Simulation summary

Within LAK on r2SCAN geometries, a Zn atom (bonded to 4 O at 1.94 to 2.02 Å) in amorphous ternary oxide containing indium and zinc in a mole ratio of 1 to 5 (defect-free, quenched sample 2) (remark: such values missed their lab check; a learned potential made the glass) is found to have a nuclear quadrupole coupling constant C_Q of ⁶⁷Zn of 15.5 MHz.
Within RPBE//rev-vdW-DF2, NH2 on the Ru/Si-terminated CsCl-type RuSi(110) surface (remark: the same calculation in rev-vdW-DF2 missed its lab check) is found to have a ΔEf [NH3(g)/H2(g) reference] of 0.18 eV.
Within r2SCAN, P at the O position in InGaZnO4 (P2/m, monoclinic) (with its cations ordered, on the O site with 3 In + 1 Zn neighbours at a mean 2.12 Å, net spin 1 μB at charge +4 and 0 μB at charge +3) (remark: it has rearranged away from the named sites; one charge is never the lowest (negative U); an unsure charge correction; one vibration describes it poorly; from an extrapolated curve; such values missed their lab check) is found to have a Huang–Rhys factor on the q = +3 potential energy surface, starting from the q = +4 structure of 38.
Within HSE06//r2SCAN+rVV10, Si(100)-(2×1), with one H on each dimer atom, after replacing 6.8 H per nm² by F (1.18 nm² cell) (remark: r2SCAN+rVV10 missed its lab check on level shifts) is found to have a shift of the vacuum level from the unmodified surface, relative to the potential deep in the slab of 1.73 eV.
Os at the Si position in β-Si3N4 (net spin 1 μB at charge -3 and 2 μB at charge -4) was studied in DD-r2SCAN (remark: one charge is never the lowest (negative U); the spin is unsure; an unsure charge correction; such barriers missed their lab check, and real ones can be far lower), where its classical electron capture barrier at charge -3 from the configuration coordinate diagram equals 0.08 eV and its Marcus barrier for electron capture in charge state -3 equals 0.09 eV.
HfCp2Cl2 adsorbed on bare Mo(110) (coverage 0.89 per nm², intact) was studied in rev-vdW-DF2 (remark: at best metastable, as a reacted form is lower in r2SCAN+rVV10), where its shortest bond from adsorbate Cl to surface Mo equals 2.51 Å.
Within harmonic transition-state theory on rev-vdW-DF2, SiI2N(CH3)2* dissociation to N(CH3)2* and SiI2* on the silicon-terminated hexagonal MoSi2(10-11) surface (remark: this method missed its lab check on barriers; the surface itself rearranges; the barrier may be too low, as DFT didn't follow the whole path) is found to have a log10(k_rev/s⁻¹) at 300 °C, per site at unit coverages of 6.1.
the gas-phase reaction CH2ICHO → CH2CHO + I was studied in r2SCAN-D4//PBE0-D3(BJ), where its ΔH_rxn at 298 K equals 177.2 kJ mol⁻¹.
the gas-phase dissociation SnH3(SH) → SnH2(SH) + H was studied in ωB97M-V//ωB97X-D3(BJ) (remark: not checked against measurements), where its dissociation energy at 0 K equals 3.10 eV.
The reaction Al-O + CH3OH → Al-OCH3 + H-O of one molecule with one Al-O bond in amorphous Al2O3 network (at one 1.77 Å bond picked as typical, with the attacked Al bonded to 5 O, and the leaving O to 3 Al at angles of 127° and 130° to the bond, before the molecule comes) was studied in r2SCAN+rVV10 (remark: a learned potential made the glass), where its QTAIM charge of the attacked Al center equals 2.50 e and its AIM charge on the departing oxygen atom equals -1.67 e.
Within r2SCAN+rVV10, the band of the Si-Si stretch of SiH3 bonded to Si (mixed with the motion of the slab's own bonds; 2 modes per cell) at the reacting site after the step Si2H6(g) → SiH3* + SiH3* (at the two atoms of one dimer (bare Si and bare Si)) on otherwise H-terminated Si0.5Ge0.5(001)-(2×1) (2.5 nm² cell) (remark: not checked against measurements; this method's intensities are noisy on Si and Ge, and weak ones by twofold or more; the product may have lower forms) is found to have an absolute IR intensity A per cell (E-field perpendicular to the surface) of 0.0 km/mol.
gaseous Ni(acac)2⁻ (doublet, anion of: bis(acetylacetonato)nickel) was studied in ωB97X-D3(BJ), where its vibrational zero-point energy equals 6.104 eV.
Within scalar-relativistic CCSD(T), the isolated neutral N–Te diatomic system (lowest electronic state found, relative to the separate atoms) (remark: not checked against measurements) is found to have a pair interaction energy at an interatomic distance of 1.6 Å of -1.109 eV and a pair interaction energy at an interatomic distance of 1.8 Å of -2.707 eV.
Within harmonic transition-state theory on optB88-vdW//rev-vdW-DF2, the reaction CCHCHC(C)O* → CCHCHCO* + C* on Ir(211) (remark: the same calculation in rev-vdW-DF2 missed its lab check on barriers; the barrier may be far too high, as the path may not begin at the reactant's lowest pose) is found to have a base-10 logarithm of the forward reaction rate constant in s⁻¹ at 200 °C of -0.6, a base-10 logarithm of the forward reaction rate constant in s⁻¹ at 300 °C of 2.0, a base-10 logarithm of the forward reaction rate constant in s⁻¹ at 400 °C of 3.8 and a log10(k_rev/s⁻¹) at 300 °C, per site at unit coverages of -1.1.
the isolated neutral Cd–W diatomic system (lowest electronic state found, relative to the separate atoms) was studied in scalar-relativistic r2SCAN (remark: not checked against measurements; lacks spin-orbit coupling, which matters here), where its pair interaction energy at an interatomic distance of 1.8 Å equals 10.12 eV, its pair interaction energy at an interatomic distance of 2 Å equals 4.160 eV, its pair interaction energy at an interatomic distance of 2.2 Å equals 1.338 eV, its pair interaction energy at an interatomic distance of 2.4 Å equals 0.060 eV and its pair interaction energy at an interatomic distance of 2.6 Å equals -0.450 eV.
A Ga atom (bonded to 4 O at 1.82 to 1.91 Å) (the lower in coupling of 2 such) in amorphous In-Ga-Zn oxide (In:Ga:Zn = 2:2:1) (defect-free, quenched sample 6) was studied in r2SCAN with semicore states (remark: such values missed their lab check; a learned potential made the glass), where its ⁷¹Ga quadrupolar coupling constant C_Q equals 20.2 MHz.
the gas-phase reaction GaH2Br → GaH + HBr was studied in transition-state theory on CCSD(T)//PBE0-D3(BJ) (remark: not checked against measurements), where its log10 of the first-order rate coefficient at the high-pressure limit, in s⁻¹, at 200 °C equals -9.7, its log10 of the first-order rate coefficient at the high-pressure limit, in s⁻¹, at 300 °C equals -5.5 and its log10 of the first-order rate coefficient at the high-pressure limit, in s⁻¹, at 400 °C equals -2.6.
the gas-phase reaction Y(NEtMe)3 → YH(NEtMe)2 + MeN=CHMe was studied in ωB97M-V//PBE0-D3(BJ) (remark: not checked against measurements), where its heat of reaction at 298 K (ΔH, negative if exothermic) equals 171.4 kJ mol⁻¹, its reaction Gibbs free energy at 298 K and 1 bar equals 113 kJ mol⁻¹, its reaction Gibbs free energy at 500 K and 1 bar equals 70 kJ mol⁻¹ and its reaction Gibbs free energy at 700 K and 1 bar equals 27 kJ mol⁻¹.
the oxidative addition Ni(PF3)3(g) + NH3(g) → NiH(NH2)(PF3)3(g) was studied in transition-state theory with Eckart tunneling on ωB97M-V//ωB97X-D3(BJ) (remark: this method missed its lab check on rates; needs a change of spin, so may be far slower; may be far slower at low pressure; a path in another spin may be far faster), where its log10 of the triplet-channel high-pressure limiting rate coefficient in cm³ molecule⁻¹ s⁻¹ at 100 °C equals -50.2, its log10 of the triplet-channel high-pressure limiting rate coefficient in cm³ molecule⁻¹ s⁻¹ at 200 °C equals -42.3, its log10 of the triplet-channel high-pressure limiting rate coefficient in cm³ molecule⁻¹ s⁻¹ at 300 °C equals -37.1 and its log10 of the triplet-channel high-pressure limiting rate coefficient in cm³ molecule⁻¹ s⁻¹ at 400 °C equals -33.4.
Gd-doped zinc-blende AlN (16.7% of cations replaced) (stress-free, one quasi-random Al40Gd8N48 cell) was studied in PBEsol (remark: not checked against measurements), where its a-axis lattice constant equals 4.525 Å.
the dissociation of an isolated TeO3 molecule into TeO2 and O⁻ upon capture of a free electron was studied in r2SCAN-D4//ωB97X-D3(BJ) (remark: not checked against measurements), where its thermodynamic threshold (T = 0 K) equals 0.51 eV.
Within rev-vdW-DF2 on r2SCAN+rVV10 geometries, one W atom on free-standing monolayer 1H-MoSe2 with two neighbouring empty Se columns (remark: not checked against measurements; leaving the opening costs more; a lower state that displaces an atom of the sheet isn't counted) is found to have a trans-sheet penetration energy barrier measured from the deepest adsorption or binding site of 1.01 eV.
Sn on Zr's site in monoclinic ZrO2 (P21/c) (charge +1, spin 1/2, about C1 symmetry, nucleus: Sn with 7 O at 2.03 to 2.41 Å, part of the defect, 2.17 Å from the atom with the most spin) was studied in PBEsol on HSE06 geometries, where its integrated spin magnetization in the atom's Voronoi volume equals -0.005 electrons.
a Si vacancy near the interface of SiO2 on Si(001) under 1.5% biaxial tension (7.6 Å into the Si from interface 1, at a site bonded to 4 Si) was studied in HSE06 (remark: one site in one model; one charge is only metastable; this method missed its lab check), where its unrelaxed charge transition level (+2 → +1, initial-state geometry) with respect to the valence band top of Si equals -0.18 eV, its relaxation energy after the vertical transition from charge +2 to +1 equals 0.17 eV, its unrelaxed charge transition level (+1 → +2, initial-state geometry) with respect to the valence band top of Si equals -0.52 eV, its relaxation energy after the vertical transition from charge +1 to +2 equals 0.18 eV and its mass-weighted distortion ΔQ (+2/+1) equals 2.3 amu^½ Å.
Within PBEsol (partly with r2SCAN force constants) + 3- and 4-phonon and isotope scattering, zinc-blende GaP (F-43m) (remark: not checked against measurements) is found to have an average scattering rate τ⁻¹ of 0.5 THz phonons at 300 K of 0.69 ns⁻¹, an average scattering rate τ⁻¹ of 1 THz phonons at 300 K of 3.6 ns⁻¹, an average scattering rate τ⁻¹ of 1.5 THz phonons at 300 K of 3.5 ns⁻¹, an average scattering rate τ⁻¹ of 2 THz phonons at 300 K of 5.6 ns⁻¹ and an average scattering rate τ⁻¹ of 3 THz phonons at 300 K of 32 ns⁻¹.
Within ωB97X-D3(BJ), gaseous Cu(NHMe)⁺ (doublet, cation of: (methylamido)copper) is found to have a Hirshfeld charge on Cu of 0.70 e, a Hirshfeld charge on the methylamido ligand of 0.30 e, a Hirshfeld ρs(Cu) of 0.08 and a Hirshfeld spin population on the methylamido ligand of 0.92.
Within r2SCAN+rVV10, Mg/Zr co-substituted wurtzite AlN with cation-site fractions of 8.33% Mg and 8.33% Zr ((0001) film at +1% biaxial strain, one quasi-random Al40Mg4Zr4N48 cell, single domain) (remark: not checked against measurements) is found to have an elastic stiffness coefficient c11 (Voigt notation) of 339 GPa, an elastic stiffness coefficient c12 (Voigt notation) of 130 GPa, an elastic stiffness coefficient c13 (Voigt notation) of 114 GPa, an elastic stiffness coefficient c33 (Voigt notation) of 276 GPa and an elastic stiffness coefficient c44 (Voigt notation) of 113 GPa.
Within scalar-relativistic CCSD(T), the isolated neutral Cs–Hg diatomic system (lowest electronic state found, relative to the separate atoms) (remark: not checked against measurements) is found to have a pair interaction energy at an interatomic distance of 1 Å of 377.6 eV, a pair interaction energy at an interatomic distance of 1.1 Å of 242.9 eV, a pair interaction energy at an interatomic distance of 1.2 Å of 159.0 eV, a pair interaction energy at an interatomic distance of 1.3 Å of 106.1 eV, a pair interaction energy at an interatomic distance of 1.4 Å of 72.08 eV and a pair interaction energy at an interatomic distance of 1.5 Å of 49.73 eV.
Ge-doped polar orthorhombic ZrO2 (Pca2₁) with Ge on 6.25% of cation sites ((111) film at +1% biaxial strain, one quasi-random Zr30Ge2O64 cell, lowest unconstrained path found for polarization reversal in 32 formula units) was studied in r2SCAN+rVV10 (remark: not checked against measurements; the path passes a structure below both polar states), where its activation barrier for ferroelectric switching equals 4.9 meV per formula unit.
Within r2SCAN+rVV10, polar orthorhombic (Pca21) Hf0.5Zr0.5O2 ((101) film at +1% biaxial strain, one quasi-random Hf16Zr16O64 cell, single domain, axis 1 the long one and 3 along the polarization as counted from fluorite) is found to have a clamped-ion term e33^(0) of 0.64 C m⁻², an internal-relaxation part of the piezoelectric stress coefficient e33 of -2.11 C m⁻² and a C33 (clamped-ion) of 433 GPa.
Within scalar-relativistic CCSD(T), an isolated pair of neutral Ba and Lu atoms (lowest electronic state found, relative to the separate atoms) (remark: not checked against measurements) is found to have a pair interaction energy at an interatomic distance of 0.4 Å of 8448.7 eV, a pair interaction energy at an interatomic distance of 0.7 Å of 1284.2 eV, a pair interaction energy at an interatomic distance of 0.8 Å of 760.8 eV, a pair interaction energy at an interatomic distance of 0.9 Å of 473.1 eV, a pair interaction energy at an interatomic distance of 1 Å of 304.9 eV and a pair interaction energy at an interatomic distance of 1.1 Å of 200.4 eV.
Within r2SCAN, an O vacancy filled by one H in amorphous In-Ga-Zn oxide, In:Ga:Zn atomic ratio 2:1:1 (charge +1, with H bonded to Ga at 1.62 Å, Zn at 1.99 Å, and 2.55 Å from the nearest O) (remark: a learned potential made the glass; this method's wavenumbers just missed their lab check) is found to have a highest hydrogen mode frequency, harmonic of 1644 cm-1 and a H Bader charge of -0.44 e.